Computed values

compound  symmetry  theory  remark  result
tetragonal BeMgSe2  #122  SevenNet-l3i5+D3(BJ) (machine-learned potential)  -  shear modulus (VRH average) 25.60 GPa; polycrystalline Young's modulus (Hill) 67.72 GPa; c11 98.62 GPa; c12 55.53 GPa; c13 51.84 GPa; c33 69.84 GPa
YSiTe3  P-31m  MACE-MPA-0+D3(BJ) (machine-learned potential)  -  shear modulus (VRH average) 13.02 GPa; polycrystalline Young's modulus (Hill) 31.72 GPa; c11 59.47 GPa; c12 13.90 GPa; c13 4.04 GPa; c33 24.67 GPa
Ta3TiMo5  Cm  EAM (force field)  -  shear modulus (VRH average) 91.21 GPa; polycrystalline Young's modulus (Hill) 239.8 GPa; largest normal-mode wavenumber at the simulation cell's Brillouin-zone center 268.5 1/cm; energy of mixing ΔE_mix (reference states: Ti4Mo5 and Ta4Mo5, both in space group Fmmm) 20.83 meV atom⁻¹; Poisson's ratio (Hill) 0.315; polycrystalline longitudinal sound velocity 5.307 km s⁻¹
ScSbS3  P21/m  HSE06+D3(BJ)  -  shear modulus (VRH average) 22.61 GPa; polycrystalline Young's modulus (Hill) 57.96 GPa; Poisson's ratio (Hill) 0.282
ZrNbN2  P63mc  PET-OMAD-S (machine-learned potential)  -  shear modulus (VRH average) 134.1 GPa; polycrystalline Young's modulus (Hill) 345.6 GPa; c11 410.6 GPa; c12 150.0 GPa; c13 226.7 GPa; c33 450.0 GPa
monoclinic NbTa10  #12  SevenNet-l3i5 (machine-learned potential)  -  shear modulus (VRH average) 19.78 GPa; polycrystalline Young's modulus (Hill) 57.41 GPa; Poisson's ratio (Hill) 0.451; polycrystalline longitudinal sound velocity 3.755 km s⁻¹; isotropic aggregate V_S 1.124 km s⁻¹; Debye temperature derived from elastic moduli 144.6 K
monoclinic ordered Mg0.5Zn0.5Se  #6  PET-OMat-S+D3(BJ) (machine-learned potential)  -  shear modulus (VRH average) 19.69 GPa; polycrystalline Young's modulus (Hill) 52.81 GPa; largest normal-mode wavenumber at the simulation cell's Brillouin-zone center 311.4 1/cm; Poisson's ratio (Hill) 0.341; polycrystalline longitudinal sound velocity 4.393 km s⁻¹; isotropic aggregate V_S 2.156 km s⁻¹
hexagonal AgCs3O  #194  r²SCAN  -  shear modulus (VRH average) 4.09 GPa; polycrystalline Young's modulus (Hill) 10.42 GPa; c11 14.35 GPa; c12 4.38 GPa; c13 1.80 GPa; c33 25.99 GPa
In5Al2NP6  Cm  GGA-PBEsol  -  shear modulus (VRH average) 36.92 GPa; polycrystalline Young's modulus (Hill) 95.63 GPa; Poisson's ratio (Hill) 0.295; theoretical Vickers hardness (H_v, empirical model) 5.575 GPa
rhombohedral BaGe7P12  #148  GGA-PBEsol  -  shear modulus (VRH average) 34.54 GPa; polycrystalline Young's modulus (Hill) 82.78 GPa; c11 105.2 GPa; c12 21.07 GPa
tetragonal ordered CuIn0.5Ga2.5P2S2  #121  PET-OMAD-S (machine-learned potential)  -  shear modulus (VRH average) 36.95 GPa; polycrystalline Young's modulus (Hill) 95.75 GPa; largest normal-mode wavenumber at the simulation cell's Brillouin-zone center 373.9 1/cm; energy of mixing ΔE_mix (reference states: CuIn3P2S2 and CuGa3P2S2, both in space group P-4m2) 11.58 meV atom⁻¹; Poisson's ratio (Hill) 0.296; polycrystalline longitudinal sound velocity 5.369 km s⁻¹
orthorhombic AlCu3Co2Ni6  #71  MACE-MPA-0 (machine-learned potential)  -  shear modulus (VRH average) 76.21 GPa; polycrystalline Young's modulus (Hill) 199.3 GPa; largest normal-mode wavenumber at the simulation cell's Brillouin-zone center 320.2 1/cm; energy of mixing ΔE_mix (reference states: Ni6Cu5Al and Ni6Co5Al, both in space group Immm) 21.24 meV atom⁻¹; Poisson's ratio (Hill) 0.308; polycrystalline longitudinal sound velocity 5.716 km s⁻¹
Na2Li2MgZnTe4  Cm  PET-MAD-S 1.6+D3(BJ) (machine-learned potential)  -  shear modulus (VRH average) 17.18 GPa; polycrystalline Young's modulus (Hill) 42.84 GPa; largest normal-mode wavenumber at the simulation cell's Brillouin-zone center 381.8 1/cm; energy of mixing ΔE_mix (reference states: NaLiZnTe2 and NaLiMgTe2, both in space group P3m1) 1.985 meV atom⁻¹; Poisson's ratio (Hill) 0.247; polycrystalline longitudinal sound velocity 3.489 km s⁻¹
Ta2NiAl3  P63/mmc  EAM (force field)  doubtful: it relaxed to a cell whose proportions differ from the given one's by over 8%  shear modulus (VRH average) 33.87 GPa; polycrystalline Young's modulus (Hill) 93.09 GPa; c11 166.4 GPa; c12 96.35 GPa; c13 98.69 GPa; c33 193.5 GPa
trigonal TlYGeBr6  #149  PET-OMat-S (machine-learned potential)  -  shear modulus (VRH average) 5.07 GPa; polycrystalline Young's modulus (Hill) 13.49 GPa; c11 27.05 GPa; c12 15.19 GPa; c13 8.79 GPa; c33 12.68 GPa
rhombohedral RuOsK2O6  #166  PET-OMat-S (machine-learned potential)  -  shear modulus (VRH average) 85.11 GPa; polycrystalline Young's modulus (Hill) 215.5 GPa; c11 266.8 GPa; c12 95.69 GPa; c13 98.68 GPa; c33 261.9 GPa
monoclinic AlY2N3  #12  HSE  -  shear modulus (VRH average) 92.05 GPa; polycrystalline Young's modulus (Hill) 230.8 GPa; Poisson's ratio (Hill) 0.254; polycrystalline longitudinal sound velocity 7.198 km s⁻¹; isotropic aggregate V_S 4.136 km s⁻¹; Debye temperature derived from elastic moduli 586.3 K
Sr2Cu2HfSe5  C2/m  GGA-PBEsol  -  shear modulus (VRH average) 27.29 GPa; polycrystalline Young's modulus (Hill) 69.95 GPa; Poisson's ratio (Hill) 0.281; polycrystalline longitudinal sound velocity 3.717 km s⁻¹; isotropic aggregate V_S 2.050 km s⁻¹; Debye temperature derived from elastic moduli 241.3 K
tetragonal Pd2Pt4Mg2B  #139  PET-OMAD-S (machine-learned potential)  -  shear modulus (VRH average) 57.89 GPa; polycrystalline Young's modulus (Hill) 156.0 GPa; c11 270.3 GPa; c12 138.9 GPa; c13 118.7 GPa; c33 244.5 GPa
Pt2Pd7  P-31m  MACE-MPA-0 (machine-learned potential)  -  shear modulus (VRH average) 53.32 GPa; polycrystalline Young's modulus (Hill) 144.8 GPa; c11 267.2 GPa; c12 134.4 GPa; c13 112.5 GPa; c33 274.2 GPa
orthorhombic Fe2W3MnB4  #38  SevenNet-l3i5 (machine-learned potential)  -  shear modulus (VRH average) 109.6 GPa; polycrystalline Young's modulus (Hill) 294.6 GPa; largest normal-mode wavenumber at the simulation cell's Brillouin-zone center 684.3 1/cm; energy of mixing ΔE_mix (reference states: Mn2FeB2 and W2FeB2, both in space group P4/mbm) 13.99 meV atom⁻¹; Poisson's ratio (Hill) 0.344; polycrystalline longitudinal sound velocity 6.089 km s⁻¹
trigonal Al6Ti12CN5  #162  PET-OMat-S (machine-learned potential)  -  shear modulus (VRH average) 106.9 GPa; polycrystalline Young's modulus (Hill) 256.0 GPa; largest normal-mode wavenumber at the simulation cell's Brillouin-zone center 669.8 1/cm; energy of mixing ΔE_mix (reference states: Ti2AlN and Ti2AlC, both in space group P63/mmc) -4.126 meV atom⁻¹; Poisson's ratio (Hill) 0.197; polycrystalline longitudinal sound velocity 8.188 km s⁻¹
rhombohedral Ni4PdCo2  #166  EAM (force field)  -  shear modulus (VRH average) 68.46 GPa; polycrystalline Young's modulus (Hill) 181.6 GPa; c11 285.2 GPa; c12 126.7 GPa; c13 108.0 GPa; c33 311.4 GPa
rhombohedral Zn4Mg3Se7  #160  PET-OMat-S (machine-learned potential)  -  shear modulus (VRH average) 20.77 GPa; polycrystalline Young's modulus (Hill) 54.73 GPa; c11 83.10 GPa; c12 35.56 GPa; c13 30.20 GPa; c33 92.67 GPa